## Ag4Au2TaNbSe4S4 [Pmm2]
DFT-PBEsol results
bulk modulus B: 31 GPa

## MnNi3Ga2 [P-3m1], +1.5% biaxial strain in the (0001) plane
DFT-HSE06 results
net spin moment: 1.00 μ_B/atom

## L12 ZrRh3 [Pm-3m], +3.6% biaxial strain in the (111) plane
DFT-HSE06 results
lowest optical phonon frequency at Γ (imaginary shown as negative): 131.3 cm-1

## Sr2Au3Si [R-3m]
PET-OMat-S (machine-learned potential) results
C44: 14.21 GPa
isotropic Poisson ratio (VRH): 0.369
longitudinal wave velocity of the polycrystalline aggregate: 2.875 km s⁻¹
transverse elastic wave velocity in the polycrystal: 1.308 km s⁻¹
elastic Debye temperature θD: 154.8 K